Relaxed structures from a DFT study of As on Si's site at the C core of the Lomer edge dislocation in SiC (F-43m)

They can include metastable forms and reference structures, such as a clean host or a free molecule. Learned potentials proposed many of the starting structures, and made any amorphous part.

The defect in the dipole's cell (AsC280Si279, charge +1), relaxed in r2SCAN:
560
Lattice="15.3561 -15.482 -1.5404 15.3562 15.482 1.5401 0 0 12.3218" pbc="T T T"
Si 15.315 -13.821 0
C 13.916 -12.654 0
C 16.967 -12.727 0
Si 15.745 -9.398 0
Si 18.824 -9.446 0
Si 12.737 -9.319 0
Si 9.729 -9.205 0
C 20.43 -8.355 -0.001
C 14.276 -8.265 0
C 17.312 -8.306 0
C 8.187 -8.195 0
C 11.27 -8.207 0
Si 6.649 -5.161 0
Si 9.725 -5.161 0
Si 12.733 -5.072 0
Si 15.727 -4.991 0
Si 18.809 -4.955 -0.002
Si 21.938 -4.9 -0.003
Si 25.149 -4.9 -0.003
C 8.187 -4.176 0
C 5.178 -4.058 0
C 11.196 -4.058 0
C 14.163 -3.906 0
C 17.212 -3.861 0
C 20.334 -3.793 -0.001
C 26.753 -3.793 -0.001
C 23.544 -3.711 -0.036
Si 7.038 -1.039 0
Si 9.337 -1.04 0
Si 4.178 -0.678 0
Si 12.197 -0.678 0
Si 1.128 -0.583 -0.001
Si 15.247 -0.584 -0.001
Si 18.347 -0.514 -0.003
Si 28.74 -0.514 -0.003
Si 21.53 -0.337 -0.025
Si 25.557 -0.338 -0.025
C 15.066 -14.908 1.54
Si 14.073 -11.564 1.541
Si 17.122 -11.634 1.54
C 18.758 -10.562 1.54
C 15.663 -10.491 1.54
C 12.677 -10.375 1.54
Si 8.187 -7.182 1.54
Si 11.272 -7.186 1.54
Si 14.285 -7.197 1.54
Si 17.319 -7.196 1.54
Si 20.426 -7.212 1.54
Si 23.543 -7.216 1.54
C 6.641 -6.176 1.54
C 9.734 -6.176 1.54
C 12.777 -6.118 1.54
C 15.786 -6.083 1.54
C 18.864 -6.077 1.54
C 21.985 -6.038 1.54
Si 8.187 -3.174 1.54
Si 5.251 -3.016 1.54
Si 11.123 -3.016 1.54
Si 14.037 -2.822 1.54
Si 17.086 -2.761 1.54
Si 20.217 -2.683 1.54
Si 26.871 -2.683 1.54
As 23.544 -2.516 1.54
C 6.771 -2.048 1.54
C 9.603 -2.048 1.54
C 3.93 -1.758 1.54
C 12.445 -1.758 1.54
C 15.463 -1.671 1.54
C 18.552 -1.611 1.54
C 28.535 -1.611 1.54
C 21.701 -1.447 1.54
C 25.386 -1.447 1.54
Si 6.234 1.434 1.54
Si 10.141 1.434 1.54
Si 3.047 1.596 1.54
Si 13.327 1.596 1.54
Si 16.416 1.661 1.54
Si 19.436 1.763 1.54
Si 27.651 1.763 1.54
Si 22.254 2.091 1.54
Si 24.833 2.091 1.54
C 8.187 2.409 1.54
C 4.779 2.655 1.54
C 11.596 2.654 1.54
C 14.764 2.755 1.54
C 17.815 2.828 1.54
C 20.701 3.048 1.54
C 26.387 3.048 1.54
C 23.544 3.324 1.54
Si 6.62 5.941 1.54
Si 9.754 5.941 1.54
Si 12.907 6.036 1.54
Si 15.986 6.083 1.54
Si 18.994 6.163 1.54
Si 22.002 6.277 1.54
C 8.187 7.111 1.54
C 11.3 7.127 1.54
C 14.419 7.176 1.54
C 17.455 7.217 1.54
C 20.46 7.275 1.54
Si 18.998 10.41 1.54
Si 12.922 10.527 1.539
Si 16.004 10.491 1.54
C 14.519 11.621 1.54
C 17.568 11.575 1.54
Si 15.315 -13.82 3.081
C 13.916 -12.653 3.081
C 16.968 -12.726 3.081
Si 15.745 -9.398 3.081
Si 18.824 -9.446 3.081
Si 12.737 -9.319 3.081
Si 9.729 -9.205 3.081
C 20.43 -8.355 3.081
C 14.276 -8.265 3.081
C 17.312 -8.306 3.081
C 8.187 -8.195 3.08
C 11.27 -8.207 3.08
Si 6.649 -5.161 3.081
Si 9.725 -5.161 3.08
Si 12.733 -5.072 3.081
Si 15.727 -4.991 3.081
Si 18.809 -4.955 3.082
Si 21.938 -4.9 3.083
Si 25.149 -4.9 3.083
C 8.187 -4.176 3.081
C 5.178 -4.058 3.081
C 11.196 -4.058 3.08
C 14.163 -3.906 3.08
C 17.212 -3.861 3.081
C 20.334 -3.793 3.081
C 26.753 -3.793 3.081
C 23.544 -3.711 3.117
Si 7.038 -1.039 3.081
Si 9.337 -1.04 3.081
Si 4.178 -0.678 3.081
Si 12.197 -0.678 3.081
Si 1.128 -0.583 3.081
Si 15.247 -0.583 3.081
Si 18.347 -0.514 3.084
Si 28.74 -0.514 3.084
Si 21.53 -0.337 3.106
Si 25.557 -0.338 3.106
C 5.896 0.377 3.08
C 10.478 0.377 3.081
C 2.798 0.514 3.081
C 13.577 0.514 3.08
C 16.664 0.574 3.081
C 19.757 0.673 3.082
C 27.33 0.673 3.082
C 22.725 1.071 3.081
C 24.362 1.071 3.081
Si 8.187 3.574 3.08
Si 4.906 3.759 3.081
Si 11.469 3.759 3.081
Si 14.609 3.848 3.081
Si 17.658 3.918 3.081
Si 20.608 4.103 3.081
Si 26.479 4.103 3.081
Si 23.544 4.292 3.081
C 6.595 4.783 3.08
C 9.779 4.782 3.08
C 12.972 4.92 3.081
C 16.067 4.991 3.08
C 19.053 5.107 3.08
C 22.013 5.27 3.08
C 25.074 5.27 3.08
Si 11.305 8.269 3.081
Si 14.412 8.285 3.081
Si 17.446 8.285 3.081
Si 20.459 8.296 3.081
C 9.746 9.444 3.08
C 12.867 9.405 3.081
C 15.945 9.399 3.081
C 18.954 9.364 3.08
Si 14.645 12.721 3.08
Si 17.693 12.66 3.08
C 16.268 13.811 3.081
C 15.067 -14.907 4.621
Si 14.074 -11.563 4.622
Si 17.122 -11.633 4.621
C 18.759 -10.562 4.621
C 15.664 -10.49 4.621
C 12.678 -10.374 4.621
Si 8.187 -7.182 4.621
Si 11.272 -7.186 4.621
Si 14.285 -7.196 4.621
Si 17.321 -7.195 4.621
Si 20.428 -7.209 4.622
Si 23.543 -7.213 4.621
C 6.64 -6.176 4.621
C 9.734 -6.176 4.621
C 12.777 -6.118 4.621
C 15.787 -6.083 4.621
C 18.865 -6.076 4.622
C 21.988 -6.036 4.623
Si 8.187 -3.174 4.621
Si 5.251 -3.016 4.621
Si 11.123 -3.016 4.621
Si 14.038 -2.822 4.621
Si 17.091 -2.76 4.622
Si 20.248 -2.666 4.625
Si 26.839 -2.666 4.625
Si 23.544 -2.517 4.648
C 6.771 -2.048 4.621
C 9.603 -2.048 4.621
C 3.929 -1.758 4.621
C 12.445 -1.758 4.621
C 15.464 -1.671 4.621
C 18.558 -1.612 4.621
C 28.529 -1.612 4.621
C 21.769 -1.478 4.621
C 25.318 -1.478 4.621
Si 6.234 1.434 4.621
Si 10.141 1.434 4.621
Si 3.047 1.596 4.621
Si 13.327 1.596 4.621
Si 16.416 1.662 4.622
Si 19.435 1.763 4.625
Si 27.652 1.763 4.625
Si 22.255 2.092 4.625
Si 24.833 2.092 4.625
C 8.187 2.409 4.621
C 4.779 2.655 4.621
C 11.596 2.655 4.621
C 14.763 2.756 4.621
C 17.814 2.829 4.621
C 20.7 3.049 4.621
C 26.387 3.049 4.621
C 23.544 3.325 4.621
Si 6.62 5.941 4.621
Si 9.754 5.941 4.621
Si 12.907 6.036 4.621
Si 15.986 6.083 4.621
Si 18.994 6.163 4.621
Si 22.002 6.277 4.621
C 8.187 7.111 4.621
C 11.3 7.127 4.621
C 14.419 7.176 4.621
C 17.455 7.217 4.621
C 20.46 7.275 4.621
Si 18.998 10.41 4.621
Si 12.922 10.527 4.622
Si 16.004 10.491 4.621
C 14.519 11.621 4.621
C 17.568 11.575 4.621
Si 15.315 -13.82 6.161
C 13.916 -12.653 6.161
C 16.968 -12.726 6.161
Si 15.746 -9.398 6.161
Si 18.825 -9.445 6.161
Si 12.737 -9.318 6.161
Si 9.729 -9.205 6.161
C 20.431 -8.353 6.161
C 14.276 -8.265 6.161
C 17.313 -8.305 6.161
C 8.187 -8.195 6.161
C 11.271 -8.207 6.161
Si 6.649 -5.161 6.161
Si 9.725 -5.161 6.161
Si 12.733 -5.072 6.161
Si 15.729 -4.99 6.161
Si 18.816 -4.95 6.162
Si 21.961 -4.879 6.163
Si 25.126 -4.879 6.163
C 8.187 -4.176 6.161
C 5.178 -4.058 6.161
C 11.197 -4.058 6.161
C 14.164 -3.906 6.161
C 17.214 -3.861 6.161
C 20.338 -3.79 6.161
C 26.749 -3.791 6.161
C 23.544 -3.692 6.162
Si 7.038 -1.039 6.161
Si 9.337 -1.04 6.161
Si 4.178 -0.678 6.161
Si 12.197 -0.678 6.161
Si 1.127 -0.583 6.162
Si 15.248 -0.583 6.161
Si 18.351 -0.514 6.162
Si 28.736 -0.515 6.162
Si 21.546 -0.358 6.166
Si 25.542 -0.358 6.166
C 5.896 0.377 6.161
C 10.478 0.377 6.161
C 2.798 0.514 6.161
C 13.576 0.514 6.161
C 16.664 0.575 6.161
C 19.76 0.672 6.161
C 27.327 0.672 6.161
C 22.725 1.07 6.161
C 24.362 1.07 6.161
Si 8.187 3.575 6.161
Si 4.906 3.759 6.161
Si 11.468 3.759 6.161
Si 14.609 3.848 6.161
Si 17.657 3.918 6.162
Si 20.608 4.103 6.162
Si 26.479 4.103 6.162
Si 23.544 4.292 6.162
C 6.596 4.783 6.161
C 9.779 4.783 6.161
C 12.972 4.92 6.161
C 16.067 4.991 6.161
C 19.053 5.108 6.161
C 22.013 5.27 6.161
C 25.074 5.27 6.161
Si 11.302 8.273 6.162
Si 14.41 8.286 6.162
Si 17.446 8.285 6.161
Si 20.459 8.296 6.161
C 9.743 9.446 6.163
C 12.866 9.405 6.162
C 15.944 9.399 6.161
C 18.953 9.364 6.161
Si 14.639 12.722 6.162
Si 17.692 12.66 6.161
C 16.267 13.811 6.161
C 15.067 -14.907 7.701
Si 14.074 -11.563 7.701
Si 17.122 -11.633 7.701
C 18.759 -10.562 7.701
C 15.664 -10.49 7.701
C 12.678 -10.374 7.701
Si 8.187 -7.182 7.701
Si 11.272 -7.186 7.701
Si 14.286 -7.196 7.701
Si 17.322 -7.194 7.701
Si 20.432 -7.205 7.701
Si 23.543 -7.209 7.701
C 6.64 -6.176 7.701
C 9.734 -6.176 7.701
C 12.778 -6.118 7.701
C 15.787 -6.083 7.701
C 18.866 -6.075 7.701
C 21.988 -6.034 7.701
Si 8.187 -3.174 7.701
Si 5.251 -3.016 7.701
Si 11.123 -3.016 7.701
Si 14.039 -2.822 7.701
Si 17.093 -2.759 7.701
Si 20.251 -2.665 7.701
Si 26.836 -2.665 7.701
Si 23.544 -2.531 7.701
C 6.771 -2.048 7.701
C 9.603 -2.048 7.701
C 3.929 -1.759 7.701
C 12.445 -1.758 7.701
C 15.464 -1.671 7.701
C 18.558 -1.612 7.701
C 28.529 -1.612 7.701
C 21.77 -1.479 7.701
C 25.318 -1.479 7.701
Si 6.234 1.434 7.701
Si 10.141 1.434 7.701
Si 3.048 1.597 7.701
Si 13.327 1.596 7.701
Si 16.416 1.661 7.701
Si 19.437 1.76 7.701
Si 27.65 1.761 7.701
Si 22.254 2.09 7.701
Si 24.833 2.09 7.701
C 8.187 2.409 7.701
C 4.779 2.655 7.701
C 11.595 2.655 7.701
C 14.763 2.756 7.701
C 17.815 2.829 7.701
C 20.7 3.048 7.701
C 26.387 3.049 7.701
C 23.544 3.324 7.701
Si 6.621 5.943 7.701
Si 9.754 5.943 7.701
Si 12.905 6.037 7.702
Si 15.985 6.084 7.701
Si 18.994 6.164 7.701
Si 22.002 6.277 7.701
C 8.187 7.112 7.701
C 11.299 7.128 7.702
C 14.418 7.176 7.702
C 17.454 7.217 7.701
C 20.46 7.275 7.701
Si 18.997 10.41 7.701
Si 12.915 10.532 7.702
Si 16.002 10.492 7.702
C 14.517 11.621 7.701
C 17.567 11.575 7.701
Si 15.315 -13.82 9.24
C 13.916 -12.653 9.241
C 16.968 -12.726 9.241
Si 15.746 -9.398 9.241
Si 18.825 -9.445 9.241
Si 12.737 -9.318 9.241
Si 9.729 -9.205 9.241
C 20.431 -8.353 9.241
C 14.276 -8.265 9.241
C 17.313 -8.305 9.241
C 8.187 -8.195 9.242
C 11.271 -8.207 9.241
Si 6.649 -5.161 9.241
Si 9.725 -5.161 9.241
Si 12.733 -5.072 9.241
Si 15.729 -4.99 9.241
Si 18.816 -4.95 9.24
Si 21.961 -4.879 9.239
Si 25.126 -4.879 9.239
C 8.187 -4.176 9.241
C 5.178 -4.058 9.242
C 11.197 -4.058 9.241
C 14.164 -3.906 9.241
C 17.214 -3.861 9.241
C 20.338 -3.79 9.241
C 26.749 -3.791 9.241
C 23.544 -3.692 9.24
Si 7.038 -1.039 9.241
Si 9.337 -1.04 9.241
Si 4.178 -0.678 9.241
Si 12.197 -0.678 9.241
Si 1.127 -0.583 9.241
Si 15.248 -0.583 9.241
Si 18.351 -0.515 9.24
Si 28.736 -0.515 9.24
Si 21.546 -0.358 9.236
Si 25.542 -0.358 9.236
C 5.896 0.377 9.241
C 10.478 0.377 9.241
C 2.798 0.514 9.242
C 13.576 0.514 9.241
C 16.664 0.575 9.241
C 19.76 0.672 9.241
C 27.327 0.672 9.241
C 22.725 1.07 9.241
C 24.362 1.07 9.241
Si 8.187 3.575 9.241
Si 4.906 3.76 9.241
Si 11.468 3.759 9.241
Si 14.609 3.849 9.241
Si 17.657 3.919 9.241
Si 20.608 4.103 9.241
Si 26.479 4.103 9.241
Si 23.544 4.292 9.24
C 6.596 4.783 9.241
C 9.778 4.783 9.241
C 12.971 4.92 9.241
C 16.067 4.991 9.241
C 19.053 5.108 9.241
C 22.013 5.27 9.241
C 25.074 5.27 9.241
Si 11.299 8.277 9.241
Si 14.409 8.287 9.241
Si 17.445 8.286 9.241
Si 20.459 8.296 9.241
C 9.743 9.448 9.241
C 12.865 9.407 9.241
C 15.944 9.399 9.241
C 18.953 9.364 9.241
Si 14.638 12.723 9.241
Si 17.692 12.66 9.241
C 16.267 13.811 9.241
C 15.066 -14.908 10.781
Si 14.073 -11.564 10.781
Si 17.122 -11.633 10.781
C 18.759 -10.562 10.781
C 15.663 -10.491 10.781
C 12.677 -10.375 10.782
Si 8.187 -7.182 10.782
Si 11.272 -7.186 10.782
Si 14.285 -7.196 10.781
Si 17.321 -7.195 10.781
Si 20.428 -7.209 10.78
Si 23.543 -7.213 10.781
C 6.64 -6.176 10.782
C 9.734 -6.176 10.782
C 12.777 -6.118 10.782
C 15.786 -6.083 10.781
C 18.865 -6.076 10.781
C 21.988 -6.036 10.78
Si 8.187 -3.174 10.782
Si 5.251 -3.016 10.782
Si 11.123 -3.016 10.782
Si 14.038 -2.822 10.781
Si 17.091 -2.76 10.78
Si 20.248 -2.666 10.778
Si 26.839 -2.666 10.778
Si 23.543 -2.517 10.755
C 6.771 -2.048 10.782
C 9.603 -2.048 10.782
C 3.929 -1.758 10.782
C 12.445 -1.758 10.782
C 15.464 -1.671 10.782
C 18.558 -1.612 10.781
C 28.529 -1.612 10.781
C 21.769 -1.478 10.781
C 25.318 -1.478 10.781
Si 6.234 1.434 10.782
Si 10.141 1.434 10.782
Si 3.048 1.596 10.781
Si 13.327 1.596 10.781
Si 16.416 1.662 10.781
Si 19.435 1.763 10.777
Si 27.652 1.763 10.777
Si 22.255 2.092 10.777
Si 24.833 2.092 10.778
C 8.187 2.409 10.782
C 4.779 2.655 10.782
C 11.595 2.655 10.782
C 14.763 2.756 10.782
C 17.814 2.829 10.781
C 20.7 3.049 10.781
C 26.387 3.049 10.781
C 23.544 3.325 10.781
Si 6.621 5.943 10.782
Si 9.754 5.943 10.782
Si 12.906 6.037 10.781
Si 15.985 6.084 10.781
Si 18.994 6.163 10.781
Si 22.002 6.277 10.782
C 8.187 7.112 10.782
C 11.299 7.128 10.781
C 14.418 7.176 10.781
C 17.455 7.217 10.782
C 20.46 7.275 10.782
Si 18.997 10.41 10.782
Si 12.915 10.532 10.781
Si 16.002 10.492 10.781
C 14.517 11.621 10.782
C 17.567 11.575 10.782
C 5.896 0.377 12.322
C 10.478 0.377 12.322
C 2.798 0.514 12.322
C 13.577 0.514 12.322
C 16.664 0.574 12.322
C 19.757 0.673 12.32
C 27.33 0.673 12.32
C 22.725 1.071 12.321
C 24.362 1.071 12.321
Si 8.187 3.575 12.322
Si 4.906 3.759 12.322
Si 11.469 3.759 12.322
Si 14.609 3.848 12.322
Si 17.657 3.918 12.321
Si 20.608 4.103 12.321
Si 26.479 4.103 12.321
Si 23.544 4.292 12.322
C 6.596 4.783 12.322
C 9.779 4.783 12.322
C 12.972 4.92 12.322
C 16.067 4.991 12.322
C 19.053 5.107 12.322
C 22.013 5.27 12.322
C 25.074 5.27 12.322
Si 11.302 8.272 12.321
Si 14.41 8.286 12.321
Si 17.446 8.285 12.322
Si 20.459 8.296 12.322
C 9.743 9.446 12.32
C 12.866 9.405 12.321
C 15.944 9.399 12.322
C 18.953 9.364 12.322
Si 14.639 12.722 12.321
Si 17.692 12.66 12.322
C 16.267 13.811 12.322
